{"compound": "Ge1 S2 Sc3", "space_group": "Immm", "method": "isotropic Eliashberg theory in r²SCAN", "isotropic Eliashberg Tc (r2SCAN, SOC-corrected where applicable) [K]": 0.0}
{"compound": "ilmenite-type magnesium metagermanate", "method": "r²SCAN with the gap of HSE06, with independent particles", "largest principal static electronic refractive index n(0)": 1.80, "effective single-oscillator energy [eV]": 12.7}